Formula & Space group & System & Method & Remark & Surface energy per unit area [J/m^2] \\
\hline
O20SbV7 (021) surface & P1, no. 1 & - & r2SCAN+rVV10 & - & 0.52 \\
beta-NOTa (112) surface & - & - & DFT-r2SCAN & - & 1.69 \\
La3Se4 & I-43d & (100) surface & DFT-r2SCAN & - & 0.63 \\
INSeSnTh (001) surface & Pmmn, no. 59 & - & DFT-r2SCAN & - & 0.04 \\
Tl2Ca2O5 & C2/m & (102) surface & DFT-r2SCAN & - & 1.05 \\
ZnHf2Zr3Ta2O16 & P-1 & (4-11) surface & DFT-r2SCAN & - & 1.23 \\
intermetallic Re3Ni (30-31) surface & P6_3/mmc, no. 194 & no spin & DFT-r2SCAN & - & 3.46 \\
Ac2O3 & Pnma & (101) surface & DFT-r2SCAN & - & 0.87 \\
Ge4HfS6 (10-10) surface & R3c, no. 161 & - & r2SCAN+rVV10 & - & 0.19 \\
InNOZn (10-11) surface & P3m1, no. 156 & - & DFT-r2SCAN & may be polar & 1.54 \\
CaLaAgSe2S & Pnma & (012) surface & DFT-r2SCAN & - & 0.66 \\
intermetallic FePd2Be15 (10-10) surface & P3m1, no. 156 & - & DFT-PBEsol & - & 2.46 \\
intermetallic Re2OsAl2 (103) surface & I4/mmm, no. 139 & - & DFT-r2SCAN & - & 2.92 \\
intermetallic ZnIn (21-30) surface & P6_3/mmc, no. 194 & - & r2SCAN+rVV10 & - & 0.77 \\
Ni2SiO4 & Fd-3m & (210) surface & r2SCAN+U & may be polar & 1.86 \\
Rh5Si3 (rhodium silicide) & Pbam, no. 55 & (111) facet & DFT-PBEsol & - & 2.29 \\
CaN3NbO3ScTa (11-26) surface & R3, no. 146 & - & DFT-r2SCAN & - & 1.53 \\
B2BeO6Si (103) surface & Fdd2, no. 43 & - & DFT-r2SCAN & may be polar & 1.35 \\
Sc5O4 (scandium oxide) & P-3m1, no. 164 & (01-14) facet & DFT-r2SCAN & - & 1.18 \\
HfMo2 & Fd-3m & (331) surface & DFT-r2SCAN & - & 3.01 \\
LiAlSi & Cmmm & (130) surface & DFT-r2SCAN & perhaps lowered by a distortion & 0.13 \\
Ta5W2Mo2B2 & Cmmm & (010) surface & DFT-r2SCAN & - & 3.87 \\
Nb2I5Br & Pmmn & (010) surface & r2SCAN+rVV10 & - & 0.13 \\
HfZr2N4 (hafnium zirconium nitride) & Fd-3m, no. 227 & (110) facet & DFT-r2SCAN & - & 1.94 \\
MgPtO3 & P21/c & (11-2) surface & DFT-r2SCAN & - & 1.82 \\
intermetallic Ta8MoGa2Sn (100) surface & C2/c, no. 15 & - & DFT-r2SCAN & - & 2.13 \\
intermetallic Zr6RuOs2 (116) surface & I4/mcm, no. 140 & - & DFT-r2SCAN & - & 2.06 \\
TaNiB2 (tantalum nickel boride) & C2/m, no. 12 & (100) facet, no spin & DFT-PBEsol & - & 2.84 \\
alpha-O3W (100) surface & P4/ncc, no. 130 & - & r2SCAN+U & - & 0.71 \\
LiSbSe2 (100) surface & Fd-3m, no. 227 & - & DFT-r2SCAN & - & 0.24 \\
Hg2O16SSm2W3 (001) surface & P1, no. 1 & - & r2SCAN+rVV10 & - & 0.43 \\
O9Pb3Sb4 (3-1-21) surface & R3, no. 146 & - & DFT-r2SCAN & - & 0.21 \\